First-principles data

- amorphous phase of ZrO2, reaction Zr-O + NH3 → Zr-NH2 + H-O of one molecule with one Zr-O bond, in the transition state of attack at Zr bonded to 6 O, leaving O bonded to 3 Zr at 130° and 132° to the reacting bond, a single 2.02 Å bond selected for low TS energy: r2SCAN+rVV10 (remark: a learned potential made the glass; other bonds change too; the attacked bond doesn't fully break) Bader charge of the attacked Zr 2.63 e, Bader charge of the leaving O -1.34 e, Bader charge of the molecule's N -1.46 e, Bader charge of the transferred H 0.55 e